Calculated properties

According to DFT-HSE06, neutral antisite vanadium on the chromium sublattice (next to 2 Cr and 6 V) in V₃Cr₅ (Im3̄m) (supercell size: 32 atoms) has a density of states N(E) averaged over approximately EF ± 0.4 eV of 0.619 states/eV per atom.

According to DFT-HSE06, O substituting for N in Hf5BN4 (I4/m) (1 in 12) has a density of states N(E) averaged over approximately EF ± 0.4 eV of 0.208 states/eV per atom.

According to rev-vdW-DF2, the neutral tellurium self-interstitial (Teᵢ) in NaZr₂AsTe₂ (R3̄m) (supercell size: 24 atoms) has a density of states N(E) averaged over approximately EF ± 0.4 eV of 0.304 states/eV per atom.

According to HSEsol, W substituting for Ti in TiAl2 (I41/amd) (1 in 8) has a density of states N(E) averaged over approximately EF ± 0.4 eV of 0.363 states/eV per atom.